Simulation summary

amorphous In-Zn-O with In:Zn = 2:1, Zn atom (bonded to 3 O and 1 H; to 4 O without the defect; 1.75 Å from the defect) at interstitial H (charge -1; as H on metal; nearest metals Zn at 1.6 Å, Zn at 1.8 Å, Zn at 2.9 Å, In at 2.9 Å and In at 3.1 Å) / DFT-r2SCAN (remark: not checked against measurements; a learned potential made the glass; usually not the lowest form at this charge; without the cell's charged background, about 0.2 eV higher per unit of positive charge; with the core hole its sign may differ) / initial-state Zn 1s core-level binding energy shift relative to the Zn average in the defect-free film 0.04 eV / initial-state Zn 1s core-level binding energy shift relative to the same atom in the defect-free structure 0.02 eV
bare Ni(111), reaction ZnEt2 → ZnEt* + Et* (dissociative adsorption), 0.83 nm² cell / r2SCAN+rVV10 (remark: this method missed its lab check on barriers; no saddle was found) / E$_{act}$, measured from the start of the reaction coordinate 0.00 eV
alpha-Al$_2$O$_3$, complex formed by an Y-for-Al substitution and a Zn-for-Al substitution, charge 0, spin 1/2, about C1 symmetry, nucleus: Al with 6 O at 1.84 to 1.98 Å, 1.87 Å from the atom with the most spin / r2SCAN on HSE06 geometries (remark: the isotropic part lacks core polarization) / isotropic ²⁷Al HFCC -17.5 MHz / axial part b of the aluminum-27 hyperfine interaction (A∥ = A$_{iso}$ + 2b) 0.74 MHz
OH-terminated α-quartz SiO$_2$(0001) with 9.7 geminal OH groups per nm², ordered monolayer of the aminosilane C15H36N2Si (O-H* + R-SiMe2(NMe2) → O-SiMe2R* + HNMe2, R = 11-aminoundecyl), grafting density 3.25 molecules/nm², 2 per simulation cell / rev-vdW-DF2 / number of gauche defects in the chains 1 per cell / average number of bonds between adsorbate and surface, N$_b$ 1 per molecule / average distance from the adsorbate's Si to the surface O atoms it is bonded to 1.69 Å